r2SCAN+rVV10 predicts that the reaction Ru(C6H6)(chd) → Ru(C6H6)* + chd (Ru(C6H6)(chd) = (benzene)(1,3-cyclohexadiene)ruthenium) at a full inhibitor layer of acetic acid (bound by AcOH + OH* → C2H3O2* + H2O; 3.4 per nm²) on amorphous SiO2 with 4.1 OH per nm² (1.45 nm² cell) (remark: not checked against measurements; from a constrained structure, not a true saddle; one patch of a glass that a learned potential made; the constraint may raise the top; the products lie above the transition state; the slab has a lower form) has an E<sub>TS</sub> − E(separated reactants) of 2.28 eV and an E<sub>TS</sub>(inhibited) − E<sub>TS</sub>(uninhibited), each at its best site of 1.67 eV.